1. Al2In2PAs3 [Cmmm]: r²SCAN longest distance from In to its first shell of neighbours 2.753 Å